Computed values

## Hf3 S8 V1 (space group P2/m, #10), neutral missing S atom (site 2 of 4), relative to the pure elements, supercell of 24 atoms
rVV10 results
formation energy: 3.88 eV